Computed values

| Compound | Symmetry | System | Theory | Atomic spin population (Voronoi partitioning) [electrons] |
|---|---|---|---|---|
| alpha-quartz SiO2 | P3221 | C on Si's site next to N on O's site, charge 0, spin 1/2, about C1 symmetry, nucleus: Si with 3 O at 1.61 to 1.62 Å and 1 N at 1.74 Å, 1.74 Å from the atom with the most spin | PBEsol on HSE06 geometries | 0.011 |